Simulation summary

Within RPBE//r2SCAN+rVV10, the etch step (*Si)GeH(OH)2 + H2O(g) → *SiH + GeH(OH)3(g) (H2O breaking the last Ge-Si back bond) on Si(111) with every top Si atom bearing a single H (1.15 nm² surface cell) (remark: r2SCAN+rVV10 missed its lab check on barriers) is found to have an activation energy from the adsorbed state of 1.69 eV, a transition-state energy relative to the separated reactants of 1.59 eV and a reverse activation energy from the adsorbed products of 1.59 eV.
The reaction O-MoCl4* + BEt3 → O-MoEtCl3* + BEt2Cl (ligand swap with a co-reactant; following O-H* + MoCl5 → O-MoCl4* + HCl; the grafted Mo is bonded to one O of the surface) on SiO2(101) surface (α-cristobalite) bearing 4.9 OH/nm² as single silanols (1.63 nm² surface cell) was studied in RPBE//r2SCAN+rVV10 (remark: not checked against measurements), where its activation energy from the adsorbed state equals 1.28 eV, its transition-state energy relative to the separated reactants equals 1.57 eV, its reverse activation energy from the adsorbed products equals 0.64 eV and its energetic span δE, max(Ej − Ei) with state j after state i, desorption included equals 1.57 eV.